With r²SCAN+rVV10, we obtain for the reaction Ge-O + H2 → Ge-H + H-O of one molecule with one Ge-O bond in amorphous GeO2 network (at one 1.77 Å bond picked for a low transition state and for a low product, with the attacked Ge bonded to 4 O, and the leaving O to 2 Ge at an angle of 114° to the bond, at the transition state) (remark: a learned potential made the glass; reducing the cations instead may be far more favourable) an imaginary frequency ω_i of the unstable mode in an otherwise rigid glass of 1322 cm^-1, a leaving-group distance d(Ge–O_lg) at the attacked Ge of 1.98 Å, a Ge–H distance (attacked atom to the molecule's attacking atom) of 1.78 Å, an interatomic distance between the reacting molecule's attacking H and the migrating H of 0.98 Å and a separation between the departing oxygen and the hydrogen being transferred of 1.30 Å.
With r²SCAN+rVV10, we obtain for the reaction P-O + HF → P-F + H-O of one molecule with one P-O bond in Si28B6P4O75 glass (a borophosphosilicate with Si, B and P in the atomic proportions 14:3:2) (at one 1.57 Å bond picked for a low transition state and for a low product, with the attacked P bonded to 4 O, and the leaving O to 1 P and 1 Si at an angle of 151° to the bond, at the transition state) (remark: the glass is a bond-switching model; other bonds change too; the highest of 2 saddles; the H passes by way of another atom; a higher saddle may lie on the way) an imaginary frequency ω_i of the unstable mode in an otherwise rigid glass of 202 cm^-1, a leaving-group distance d(P–O_lg) at the attacked P of 2.24 Å, a distance from the molecule-derived F to the attacked P site of 1.56 Å, a distance between the F of the molecule and the transferred H of 3.21 Å and a separation between the departing oxygen and the hydrogen being transferred of 1.49 Å.
Calculations on the reaction Si-O + H2O → Si-OH + H-O of one molecule with one Si-O bond in SiO2 (amorphous, densified) (at one 1.64 Å bond picked for a low product, with the attacked Si bonded to 4 O, and the leaving O to 2 Si at an angle of 123° to the bond, at the transition state) with r²SCAN+rVV10 (remark: the glass is a bond-switching model) yield an imaginary frequency ω_i of the unstable mode in an otherwise rigid glass of 565 cm^-1, a leaving-group distance d(Si–O_lg) at the attacked Si of 1.95 Å, a distance from the molecule-derived O to the attacked Si site of 1.75 Å, a distance between the O of the molecule and the transferred H of 1.33 Å and a separation between the departing oxygen and the hydrogen being transferred of 1.10 Å.
Calculations on the reaction Si-O + H2 → Si-H + H-O of one molecule with one Si-O bond in amorphous Si2N2O (at one 1.65 Å bond picked as typical, with the attacked Si bonded to 1 O and 3 N, and the leaving O to 2 Si at an angle of 115° to the bond, at the transition state) with r²SCAN+rVV10 (remark: a learned potential made the glass) yield an imaginary frequency ω_i of the unstable mode in an otherwise rigid glass of 733 cm^-1, a leaving-group distance d(Si–O_lg) at the attacked Si of 1.93 Å, a Si–H distance (attacked atom to the molecule's attacking atom) of 1.57 Å, an interatomic distance between the reacting molecule's attacking H and the migrating H of 1.19 Å and a separation between the departing oxygen and the hydrogen being transferred of 1.07 Å.
With r²SCAN+rVV10, we obtain for the reaction Si-C + H2O → Si-OH + H-C of one molecule with one Si-C bond in amorphous SiCN:H with a hydrogen content of 39 at.% (simulation cell Si36N22C28H54) (at one 1.85 Å bond picked as typical, with the attacked Si bonded to 1 H, 1 N and 2 C, and the leaving C to 1 H and 3 Si at angles of 106°, 110° and 116° to the bond, at the transition state) (remark: the glass is a bond-switching model) an imaginary frequency ω_i of the unstable mode in an otherwise rigid glass of 677 cm^-1, a leaving-group distance d(Si–C_lg) at the attacked Si of 2.06 Å, a distance from the molecule-derived O to the attacked Si site of 1.86 Å, a distance between the O of the molecule and the transferred H of 1.45 Å and a separation between the departing carbon and the hydrogen being transferred of 1.28 Å.
With r²SCAN+rVV10, we obtain for the reaction Si-CH3 + HF → Si-F + CH4 of one molecule with one Si-CH3 bond in amorphous SiC:H dielectric whose H atomic fraction is 42% (represented by Si40C44H60) (at one 1.88 Å bond picked for a low transition state, with the attacked Si bonded to 2 C and 2 Si, and the leaving C to 3 H and 1 Si at angles of 108°, 109° and 114° to the bond, at the transition state) (remark: the glass is a bond-switching model) an imaginary frequency ω_i of the unstable mode in an otherwise rigid glass of 755 cm^-1, a leaving-group distance d(Si–C_lg) at the attacked Si of 2.18 Å, a distance from the molecule-derived F to the attacked Si site of 2.20 Å, a distance between the F of the molecule and the transferred H of 1.24 Å and a separation between the departing carbon and the hydrogen being transferred of 1.31 Å.
With r²SCAN+rVV10, we obtain for the reaction Si-O + H2 → Si-H + H-O of one molecule with one Si-O bond in carbon-doped oxide (SiCOH) with one CH3 per Si (amorphous Si22C22O33H66 model) (activated complex for one scissile bond of 1.64 Å, chosen for a low-energy TS, Si under attack linked to 2 O and 2 C, leaving-group O linked to 2 Si at 137° to that bond) (remark: the glass is a bond-switching model) an imaginary frequency ω_i of the unstable mode in an otherwise rigid glass of 669 cm^-1, a leaving-group distance d(Si–O_lg) at the attacked Si of 1.86 Å, a Si–H distance (attacked atom to the molecule's attacking atom) of 1.72 Å, an interatomic distance between the reacting molecule's attacking H and the migrating H of 1.28 Å and a separation between the departing oxygen and the hydrogen being transferred of 1.06 Å.
With r²SCAN+rVV10, we obtain for the reaction Si-F + HF → Si-F + HF of one molecule with one Si-F bond in FSG (SiOF) with 7 at.% F (modeled as Si36F8O68) (at one 1.58 Å bond picked for a low transition state, with the attacked Si bonded to F at 1.58, O at 1.60, O at 1.61 and O at 1.61 Å, and the leaving F to Si at 1.58 Å, the 1st of 2 such, at the transition state) (remark: the glass is a bond-switching model) an imaginary frequency ω_i of the unstable mode in an otherwise rigid glass of 488 cm^-1, a leaving-group distance d(Si–F_lg) at the attacked Si of 1.83 Å, a distance from the molecule-derived F to the attacked Si site of 1.88 Å, a distance between the F of the molecule and the transferred H of 1.17 Å and a separation between the departing fluorine and the hydrogen being transferred of 1.16 Å.
Calculations on the reaction In-O + H2O → In-OH + H-O of one molecule with one In-O bond in amorphous InGaZnO4 network (at one 2.27 Å bond picked as typical, with the attacked In bonded to 6 O, and the leaving O to 2 Ga, 1 Zn and 1 In at angles of 95°, 96° and 96° to the bond, at the transition state) with r²SCAN+rVV10 (remark: a learned potential made the glass; other bonds change too; the attacked bond doesn't fully break; a higher saddle may lie on the way) yield an imaginary frequency ω_i of the unstable mode in an otherwise rigid glass of 771 cm^-1, a leaving-group distance d(In–O_lg) at the attacked In of 2.18 Å, a distance from the molecule-derived O to the attacked In site of 2.69 Å, a distance between the O of the molecule and the transferred H of 1.24 Å and a separation between the departing oxygen and the hydrogen being transferred of 1.22 Å.
With r²SCAN+rVV10, we obtain for the reaction Si-O + H2 → Si-H + H-O of one molecule with one Si-O bond in organosilica glass (SiCOH) with Si:CH3 = 3:2 (model composition Si27C18O45H54) (at the TS geometry for scission of a representative 1.64 Å bond in a 134° Si–O–Si linkage, attacked Si attached to 3 O and 1 C, leaving-group O to 2 Si) (remark: the glass is a bond-switching model) an imaginary frequency ω_i of the unstable mode in an otherwise rigid glass of 437 cm^-1, a leaving-group distance d(Si–O_lg) at the attacked Si of 1.92 Å, a Si–H distance (attacked atom to the molecule's attacking atom) of 1.65 Å, an interatomic distance between the reacting molecule's attacking H and the migrating H of 1.25 Å and a separation between the departing oxygen and the hydrogen being transferred of 1.07 Å.
With r²SCAN+rVV10, we obtain for the reaction Si-C + HF → Si-F + H-C of one molecule with one Si-C bond in hydrogen-free silicon oxycarbide glass with 9 atomic percent carbon (simulated as Si42C10O64) (at one 1.97 Å bond picked for a low transition state, with the attacked Si bonded to 2 O and 2 C, and the leaving C to 4 Si at angles of 84°, 104° and 129° to the bond, at the transition state) (remark: the glass is a bond-switching model) an imaginary frequency ω_i of the unstable mode in an otherwise rigid glass of 602 cm^-1, a leaving-group distance d(Si–C_lg) at the attacked Si of 2.33 Å, a distance from the molecule-derived F to the attacked Si site of 1.99 Å, a distance between the F of the molecule and the transferred H of 1.11 Å and a separation between the departing carbon and the hydrogen being transferred of 1.44 Å.
Calculations on the reaction Ti-O + NH3 → Ti-NH2 + H-O of one molecule with one Ti-O bond in amorphous TiO2 network (transition state for one 1.78 Å Ti–O bond chosen for a low TS energy, attacked Ti bonded to 5 O, leaving O bonded to 2 Ti with a bond angle of 131°) with r²SCAN+rVV10 (remark: a learned potential made the glass; other bonds change too; the attacked bond doesn't fully break) yield an imaginary frequency ω_i of the unstable mode in an otherwise rigid glass of 841 cm^-1, a leaving-group distance d(Ti–O_lg) at the attacked Ti of 1.94 Å, a distance from the molecule-derived N to the attacked Ti site of 2.19 Å, a distance between the N of the molecule and the transferred H of 1.41 Å and a separation between the departing oxygen and the hydrogen being transferred of 1.12 Å.
Calculations on the reaction As-As + H2O → As-OH + H-As of one molecule with one As-As bond in amorphous As2Se3 network (at one 2.57 Å bond picked for a low transition state and for a low product, with the attacked As bonded to 2 Se and 1 As, and the leaving As to 2 Se and 1 As at angles of 97° and 98° to the bond, at the transition state) with r²SCAN+rVV10 (remark: a learned potential made the glass; a higher saddle may lie on the way) yield an imaginary frequency ω_i of the unstable mode in an otherwise rigid glass of 356 cm^-1, an internuclear distance r(As–As), attacked atom to leaving atom of 4.38 Å, a distance from the molecule-derived O to the attacked As site of 2.01 Å, a distance between the O of the molecule and the transferred H of 1.17 Å and a separation between the departing arsenic and the hydrogen being transferred of 1.86 Å.
Calculations on the reaction Si-Si + H2 → Si-H + H-Si of one molecule with one Si-Si bond in a-Si:H with 10 at.% H (H12Si108 model) (at one 2.37 Å bond picked for a low transition state, with the attacked Si bonded to 4 Si, and the leaving Si to 4 Si at angles of 84°, 121° and 131° to the bond, at the transition state) with r²SCAN+rVV10 (remark: a learned potential made the glass; other bonds change too; the highest of 2 saddles; a higher saddle may lie on the way) yield an imaginary frequency ω_i of the unstable mode in an otherwise rigid glass of 71 cm^-1, an internuclear distance r(Si–Si), attacked atom to leaving atom of 2.40 Å, a Si–H distance (attacked atom to the molecule's attacking atom) of 1.70 Å, an interatomic distance between the reacting molecule's attacking H and the migrating H of 0.98 Å and a separation between the departing silicon and the hydrogen being transferred of 3.02 Å.
With r²SCAN+rVV10, we obtain for the reaction Si-N + H2O → Si-OH + H-N of one molecule with one Si-N bond in amorphous SiCN:H with a hydrogen content of 21 at.% (simulation cell Si46N32C26H28) (at one 1.79 Å bond picked for a low transition state and for a low product, with the attacked Si bonded to 1 H and 3 N, and the leaving N to 3 Si at angles of 89° and 120° to the bond, at the transition state) (remark: the glass is a bond-switching model; the highest of 2 saddles) an imaginary frequency ω_i of the unstable mode in an otherwise rigid glass of 56 cm^-1, a leaving-group distance d(Si–N_lg) at the attacked Si of 1.84 Å, a distance from the molecule-derived O to the attacked Si site of 2.80 Å, a distance between the O of the molecule and the transferred H of 0.98 Å and a separation between the departing nitrogen and the hydrogen being transferred of 1.98 Å.
Calculations on the reaction Ta-O + HF → Ta-F + H-O of one molecule with one Ta-O bond in amorphous Ta2O5 network (at the saddle point for breaking a typical 1.84 Å bond between the Ta under attack (6 O neighbors) and the leaving O (2 Ta neighbors, bond angle 145°)) with r²SCAN+rVV10 (remark: a learned potential made the glass; other bonds change too; the attacked bond doesn't fully break; a higher saddle may lie on the way) yield an imaginary frequency ω_i of the unstable mode in an otherwise rigid glass of 242 cm^-1, a leaving-group distance d(Ta–O_lg) at the attacked Ta of 1.99 Å, a distance from the molecule-derived F to the attacked Ta site of 2.22 Å, a distance between the F of the molecule and the transferred H of 1.24 Å and a separation between the departing oxygen and the hydrogen being transferred of 1.11 Å.
With r²SCAN+rVV10, we obtain for the reaction P=O + H2O → P(OH)-OH of one molecule with one P=O bond in phosphosilicate glass (P/Si molar ratio 0.125, simulated as Si32P4O74) (at one 1.45 Å bond picked as typical, with the attacked P bonded to O at 1.45, O at 1.57, O at 1.57 and O at 1.58 Å, and the double bond's O to 1 P, at the transition state) (remark: the glass is a bond-switching model) an imaginary frequency ω_i of the unstable mode in an otherwise rigid glass of 984 cm^-1, a distance from the attacked P to the double bond's O of 1.54 Å, a distance from the molecule-derived O to the attacked P site of 2.03 Å, a distance between the O of the molecule and the transferred H of 1.31 Å and a distance from the double bond's O to the transferred H of 1.14 Å.
With r²SCAN+rVV10, we obtain for the reaction Ta-N + H2O → Ta-OH + H-N of one molecule with one Ta-N bond in amorphous Ta3N5 network (at one 2.09 Å bond picked as typical, with the attacked Ta bonded to 5 N, and the leaving N to 4 Ta at angles of 97°, 99° and 148° to the bond, at the transition state) (remark: a learned potential made the glass; other bonds change too; the attacked bond doesn't fully break) an imaginary frequency ω_i of the unstable mode in an otherwise rigid glass of 628 cm^-1, a leaving-group distance d(Ta–N_lg) at the attacked Ta of 2.24 Å, a distance from the molecule-derived O to the attacked Ta site of 2.10 Å, a distance between the O of the molecule and the transferred H of 1.33 Å and a separation between the departing nitrogen and the hydrogen being transferred of 1.19 Å.
With r²SCAN+rVV10, we obtain for the reaction Si-C + HBr → Si-Br + H-C of one molecule with one Si-C bond in amorphous SiBCN with 8% H (modelled as Si28B24N54C8H10) (at one 1.93 Å bond picked for a low transition state, with the attacked Si bonded to 3 N and 1 C, and the leaving C to 2 B and 2 Si at angles of 95°, 112° and 129° to the bond, at the transition state) (remark: the glass is a bond-switching model) an imaginary frequency ω_i of the unstable mode in an otherwise rigid glass of 376 cm^-1, a leaving-group distance d(Si–C_lg) at the attacked Si of 1.99 Å, a distance from the molecule-derived Br to the attacked Si site of 3.03 Å, a distance between the Br of the molecule and the transferred H of 1.64 Å and a separation between the departing carbon and the hydrogen being transferred of 1.57 Å.
With r²SCAN+rVV10, we obtain for the reaction Si-CH3 + HCl → Si-Cl + CH4 of one molecule with one Si-CH3 bond in Si30C10O55H30 supercell representing OSG (SiCOH) with 1 terminal methyl per 3 Si (transition-state geometry for breaking one typical 1.83 Å bond joining the target Si (neighbors: 3 O, 1 C) to the leaving C (neighbors: 3 H, 1 Si, angles to this bond 109°, 111° and 112°)) (remark: the glass is a bond-switching model) an imaginary frequency ω_i of the unstable mode in an otherwise rigid glass of 237 cm^-1, a leaving-group distance d(Si–C_lg) at the attacked Si of 2.20 Å, a distance from the molecule-derived Cl to the attacked Si site of 2.65 Å, a distance between the Cl of the molecule and the transferred H of 1.89 Å and a separation between the departing carbon and the hydrogen being transferred of 1.20 Å.
Calculations on the reaction Al-N + NH3 → Al-NH2 + H-N of one molecule with one Al-N bond in amorphous AlN network (at one 1.86 Å bond picked for a low product, with the attacked Al bonded to 4 N, and the leaving N to 4 Al at angles of 94°, 101° and 139° to the bond, at the transition state) with r²SCAN+rVV10 (remark: a learned potential made the glass; other bonds change too; the attacked bond doesn't fully break) yield an imaginary frequency ω_i of the unstable mode in an otherwise rigid glass of 871 cm^-1, a leaving-group distance d(Al–N_lg) at the attacked Al of 1.87 Å, a distance from the molecule-derived N to the attacked Al site of 2.40 Å, a distance between the N of the molecule and the transferred H of 1.24 Å and a separation between the departing nitrogen and the hydrogen being transferred of 1.36 Å.
With r²SCAN+rVV10, we obtain for the reaction Si-O + HF → Si-F + H-O of one molecule with one Si-O bond in Si40O70 model of amorphous SiOₓ with x = 1.75 (at one 1.63 Å bond picked as typical, with the attacked Si bonded to 3 O and 1 Si, and the leaving O to 2 Si at an angle of 147° to the bond, at the transition state) (remark: the glass is a bond-switching model; the attacked bond doesn't fully break) an imaginary frequency ω_i of the unstable mode in an otherwise rigid glass of 204 cm^-1, a leaving-group distance d(Si–O_lg) at the attacked Si of 1.86 Å, a distance from the molecule-derived F to the attacked Si site of 1.97 Å, a distance between the F of the molecule and the transferred H of 1.43 Å and a separation between the departing oxygen and the hydrogen being transferred of 1.05 Å.
With r²SCAN+rVV10, we obtain for the reaction Si-O + NH3 → Si-NH2 + H-O of one molecule with one Si-O bond in H-containing amorphous SiOCN (11 at.% H, simulated as Si40O40N18C10H14) (at one 1.63 Å bond picked as typical, with the attacked Si bonded to 1 O, 2 N and 1 C, and the leaving O to 2 Si at an angle of 114° to the bond, at the transition state) (remark: the glass is a bond-switching model) an imaginary frequency ω_i of the unstable mode in an otherwise rigid glass of 444 cm^-1, a leaving-group distance d(Si–O_lg) at the attacked Si of 2.32 Å, a distance from the molecule-derived N to the attacked Si site of 1.85 Å, a distance between the N of the molecule and the transferred H of 1.23 Å and a separation between the departing oxygen and the hydrogen being transferred of 1.18 Å.
Calculations on the reaction Zr-O + H2O → Zr-OH + H-O of one molecule with one Zr-O bond in amorphous ZrSiO4 (at one 2.07 Å bond picked for a low transition state, with the attacked Zr bonded to 5 O, and the leaving O to 3 Zr at angles of 99° and 155° to the bond, at the transition state) with r²SCAN+rVV10 (remark: a learned potential made the glass; other bonds change too; the attacked bond doesn't fully break) yield an imaginary frequency ω_i of the unstable mode in an otherwise rigid glass of 635 cm^-1, a leaving-group distance d(Zr–O_lg) at the attacked Zr of 2.21 Å, a distance from the molecule-derived O to the attacked Zr site of 2.41 Å, a distance between the O of the molecule and the transferred H of 1.21 Å and a separation between the departing oxygen and the hydrogen being transferred of 1.24 Å.